Calculated properties

With r2SCAN+rVV10, we obtain for the reaction N-H* + MoO2(acac)2 → N-MoO2(acac)* + Hacac (MoO2(acac)2 = bis(acetylacetonato)dioxomolybdenum) at a full inhibitor layer of acetylacetone (enol) (bound by Hacac + NH2* → C5H7O2* + NH3; 3.4 per nm²), less one molecule per cell, on NH₂/NH-terminated amorphous Si₃N₄ (4.3 NH₂/nm², 4.3 NH/nm²) (1.16 nm² cell) (remark: not checked against measurements; crowded by its periodic images; its edge-sharing tetrahedra may be unusually reactive; one patch of a glass that a learned potential made; the slab has a lower form) a ΔE‡ (from the adsorbed state) of 2.20 eV.
Calculations on the reaction H2O(g) → OH* + H* (dissociative adsorption) at the two atoms of the upper terrace's last dimer (bare Si and bare Si) on otherwise H-terminated Si(001)-(2×1) with rebonded SB steps (4.73 nm² cell) with rev-vdW-DF2//r2SCAN+rVV10 (remark: r2SCAN+rVV10 missed its lab check on barriers) yield a transition-state energy relative to the adsorbed state of 0.18 eV, an energy of the transition state above the separated reactants of -0.41 eV and a reverse reaction barrier of 2.06 eV.
Calculations on the etch step (*C)3SiH + H(g) → (*C)2SiH2 + *C• (H• breaking the Si-C back bond, from the Si side) on 4H-SiC(0001) surface with each topmost Si atom terminated by one H atom (0.98 nm² cell) with HSE06-D3(BJ)//r2SCAN+rVV10 with a ωB97M-V cluster correction (remark: r2SCAN+rVV10 missed its lab check on barriers; a lower path may exist; on the hexagonally stacked one of this polytype's two terraces; semilocal DFT tends to lower or remove radicals' barriers) yield an intrinsic activation barrier (referenced to the adsorbed reactants) of 0.73 eV, a ΔETS vs. isolated reactants of 0.79 eV, an activation energy of the reverse reaction of 0.20 eV and an overall forward barrier (maximum energy rise between any two states in reaction order) of 0.79 eV.
Calculations on the etch step (*O)2(*S)SiF + HF(g) → (*O)2SiF2 + *SH (HF breaking the Si-S back bond; S in place of one of the site's O neighbours) on α-cristobalite SiO2(101) with 4.9 single silanols per nm² (1.63 nm² cell) with rev-vdW-DF2//r2SCAN+rVV10 (remark: r2SCAN+rVV10 missed its lab check on barriers; a higher saddle may lie on the way) yield an intrinsic activation barrier (referenced to the adsorbed reactants) of 1.56 eV, a ΔETS vs. isolated reactants of 0.89 eV and an activation energy of the reverse reaction of 0.86 eV.
Calculations on the reaction RuO3(OH)* + H2 → (RuO3(OH)·H2)* (with its H-H bond parted) on amorphous Al2O3 with 7.2 OH per nm², carrying the product of O-H* + RuO4 → O-RuO3(OH)* (1.11 nm² cell) with rev-vdW-DF2//r2SCAN+rVV10 (remark: not checked against measurements; one patch of a glass that a learned potential made; the slab has a lower form) yield a ΔE‡ (from the adsorbed state) of 0.15 eV, a saddle-point energy relative to the isolated reactants of 0.04 eV and a reaction energy from the separated reactants to the adsorbed products of -3.10 eV.
Calculations on the reaction SiHCl3(g) → SiHCl2* + Cl* (dissociative adsorption) at the two atoms of one dimer (bare Ge and bare Ge) on otherwise H-covered Si(001)-2×1 (2.36 nm² cell) with RPBE//r2SCAN+rVV10 (remark: r2SCAN+rVV10 missed its lab check on barriers) yield a transition-state energy relative to the adsorbed state of 0.50 eV, an energy of the transition state above the separated reactants of 0.65 eV, a reverse reaction barrier of 1.33 eV and a max(Ej − Ei) over all states i and later states j of the reaction path of 0.65 eV.
With optB88-vdW//r2SCAN+rVV10, we obtain for the reaction phenol → OPh* + H* (by O-H scission) on bare (111) face of copper (0.88 nm² cell) (remark: r2SCAN+rVV10 missed its lab check on barriers) a ΔE‡ (from the adsorbed state) of 1.02 eV and a saddle-point energy relative to the isolated reactants of 0.27 eV.
With RPBE//r2SCAN+rVV10, we obtain for the etch step *NH + HCl(g) → Cl (on 1 Al) + *NH-H (HCl splitting its H-Cl bond; once the site has reacted with 1 HCl) on AlN(10-10) (clean surface) (0.93 nm² cell) (remark: not checked against measurements) an intrinsic activation barrier (referenced to the adsorbed reactants) of 0.36 eV, a ΔETS vs. isolated reactants of 0.19 eV and an activation energy of the reverse reaction of 1.90 eV.
With rev-vdW-DF2//r2SCAN+rVV10, we obtain for the reaction O-H* + O-InMe2* → (O)2InMe* + CH4 (later ligand exchange; following O-H* + InMe3 → O-InMe2* + CH4; the grafted In is bonded to one O and one OH of the surface) on hydroxylated rutile SnO2(110), with 4.7 terminal OH and 4.7 bridging OH per nm² (1.29 nm² cell) (remark: r2SCAN+rVV10 missed its lab check on barriers; sensitive to the slab's thickness) an Ea of 1.13 eV and a reverse activation energy from the adsorbed products of 1.63 eV.
Calculations on the reaction aniline → NHPh* + H* (by N-H scission) on hydroxylated wurtzite ZnO(0001) (5.6 bridging OH/nm²) (1.08 nm² cell) with rev-vdW-DF2//r2SCAN+rVV10 (remark: r2SCAN+rVV10 missed its lab check on barriers; includes a rearrangement of the surface; the polar slab has an unscreened field) yield a ΔE‡ (from the adsorbed state) of 0.33 eV.
Calculations on the reaction SiH4(g) + Cl* → H* + SiH3Cl(g) (exchange with a surface group; the two bonds swap partners) at a surface Ge atom on Cl-covered Ge(001)-2×1 (2.56 nm² cell) with RPBE//r2SCAN+rVV10 (remark: not checked against measurements) yield a transition-state energy relative to the adsorbed state of 1.56 eV, an energy of the transition state above the separated reactants of 1.88 eV, a reverse activation energy from the adsorbed products of 1.43 eV and a maximum uphill energy along the full pathway through desorption, from any state to any later one of 1.88 eV.
Calculations on the reaction O-H* + Ti(OiPr)4 → O-Ti(OiPr)3* + iPrOH (first ligand exchange) on hydroxylated (001) surface of anatase TiO₂, bearing 4.7 terminal OH groups per square nanometre (1.28 nm² cell) with ωB97M-V//r2SCAN+rVV10 (remark: r2SCAN+rVV10 missed its lab check on barriers; a barrierless path may exist; a lower path may exist) yield a transition-state energy relative to the adsorbed state of 0.19 eV, an energy of the transition state above the separated reactants of -1.35 eV, a reverse activation energy from the adsorbed products of 0.12 eV and a maximum uphill energy along the full pathway through desorption, from any state to any later one of 0.97 eV.
With ωB97M-V//r2SCAN+rVV10, we obtain for the ligand transfer Cl* + Hhfac → hfac* + HCl, which hands hfac to a top Hf atom (originally bonded to 4 O and 3 Cl) on chlorinated m-HfO₂(-111) with 9.2 Cl/nm² (1.31 nm² cell) (remark: r2SCAN+rVV10 missed its lab check on barriers; a lower path may exist; includes the strain of a crowded layer; the saddle may be that of another motion) a ΔE‡ relative to the adsorbed state of 1.43 eV, a ΔETS (relative to the separated reactants) of 0.84 eV and an effective activation energy Ea,eff (largest uphill climb from any state to a later one, desorption included) of 1.43 eV.
Calculations on the etch step *ReCl4 + *Cl → ReCl5(g) (the Re is an adatom, and takes Cl from the terrace) on Re(0001) at a terrace loading of 5.7 Cl/nm² (1.05 nm² cell) with r2SCAN+rVV10 (remark: not checked against measurements; the saddle may be that of another motion) yield an Ea of 0.49 eV.
Calculations on the reaction Mo(PhEt)2 → Mo(PhEt)* + PhEt* (Mo(PhEt)2 = bis(ethylbenzene)molybdenum) at a full inhibitor layer of aniline (bound by aniline → C6H6N* + ½ H2; 4.5 per nm²) on bare TiN(100) (1.78 nm² cell) with r2SCAN+rVV10 (remark: not checked against measurements; a surface atom is drawn up, over an unknown barrier; from a constrained structure, not a true saddle; its electronic state is in doubt) yield a ΔE‡ (from the adsorbed state) of 5.41 eV.
With r2SCAN+rVV10, we obtain for the reaction Si-H + H2 → Si-H + H2 of one molecule with one Si-H bond in a-SiN:H with 20 at.% H (Si₄₄N₆₂H₂₆ model) (at the bond with the lowest transition state found) (remark: barely checked against measurements; the glass is a bond-switching model; probably about 0.2 eV too low, to judge by coupled cluster on molecules) a transition-state energy above the molecule's lowest state beside the bond of 1.86 eV.